First-principles data

Calculations on V4Rh3Pt2 in C2/m, #12 with r2SCAN meta-GGA (remark: metallic, and in good metals electrons carry most of the heat) yield a ratio of bulk modulus to shear modulus of 2.09, a P-wave velocity VP of 5.55 km s⁻¹, a sound velocity vT (shear mode) of 3.00 km s⁻¹, a Debye velocity of 3.35 km s⁻¹, a ΘD of 414 K and a κL,min of 1.1 W/(m K).
Calculations on Ca3YSn12 in P4/mmm, #123 with r2SCAN meta-GGA (remark: metallic, and in good metals electrons carry most of the heat) yield a ratio of bulk modulus to shear modulus of 2.01, a P-wave velocity VP of 3.69 km s⁻¹, a sound velocity vT (shear mode) of 2.02 km s⁻¹, a Debye velocity of 2.25 km s⁻¹, a ΘD of 225 K and a κL,min of 0.48 W/(m K).